LaCuO2 [P63/mmc] | r²SCAN+D3(BJ)-ATM | lowest zone-centre optic mode frequency (negative when imaginary): 29.17 cm⁻¹ | ε∞ (isotropic average): 4.583 | n∞ (orientational average): 2.141 | optical anisotropy Δn (ne − no): -0.136
RbK2OCl [P4/mbm] | r2SCAN | computed E_gap: 1.37 eV
2H-CuAlO2, +1.6% biaxial strain in the (10-10) plane | HSE06 | computed E_gap: 3.28 eV
VSTe [P3m1], on the lattice of SnSTe | TASK | computed E_gap: 0.00 eV
SrAlF6 [Fm-3m], +1.2% biaxial strain in the (001) plane | PBEsol+D3(BJ) | electronic density of states near the Fermi level (within about 0.2 eV): 1.652 states/eV per atom | strain energy: 1.654 meV per atom | avg. in-plane stress (+ = tension): 1.552 GPa
ZnN2 [C2/m], on the lattice of HgN2 | HISS | computed E_gap: 0.68 eV
Rb2ZnCl2Br2 [I4/mmm] | SCAN+rVV10 (remark: doubtful) | harmonic mean of the directional hole effective masses: 1.823 m_e
ScInCdAl [Pmmm] | PBEsol (remark: without LO-TO splitting) | ω_max(Γ): 257 cm⁻¹
Li2RuIn [F-43m] | PBEsol | elastic stiffness c44: 53.81 GPa | Drude plasma energy ħω_p averaged over directions: 4.666 eV | (ρλ)_avg over directions: 11.68 10⁻¹⁶ Ω m² | Poisson's ratio (Voigt–Reuss–Hill average): 0.343
CrMoNi8 [P4/m] | HSE06 | electronic density of states near the Fermi level (within about 0.4 eV): 0.617 states/eV per atom | shear modulus (VRH average): 90.80 GPa | polycrystalline Young's modulus (Hill): 242.1 GPa | frequency of the highest optical mode at Γ in the computed cell: 280.8 cm⁻¹ | ΔE_mix vs. I4/m CrNi4 and I4/m MoNi4: 4.705 meV per atom | Poisson's ratio (Voigt–Reuss–Hill average): 0.333
BaV2P2 [I4/mmm] | r2SCAN | basal-plane ρe-ph at 300 K: 35.88 μΩ-cm | phonon-limited electrical resistivity ρc at 300 K: 138.5 μΩ-cm | electron-phonon coupling parameter: 0.547 | conduction-electron mean free path at 300 K: 4.051 nm
PbZrF6 [Fm-3m] | HSE06 | density: 3.807 g/cm^3 | mean nearest-neighbour distance: 2.071 Å | length of lattice vector a: 8.961 Å | average nearest-neighbor distance at the 6-coordinate Pb site: 2.466 Å; vs measured: PbZrF6 (Cmme): density 5.9 g/cm³
scheelite-type SrMoO4 [I41/a] | r2SCAN | computed lowest direct bandgap: 4.164 eV
NbMoGe2 [P3m1] | PBEsol (remark: without LO-TO splitting) | ω_max(Γ): 316 cm⁻¹
PdNiF6 [R-3] | WC | magnetization M: 0.25 μB per atom; vs measured: saturation moment per atom 0.177 μB (LiSbF6 type, 4.2 K, magnetization vs 1/H)
CaPdF6 [Fm-3m] | r²SCAN+SOC (remark: doubtful) | harmonic mean of the directional hole effective masses: 5.246 m_e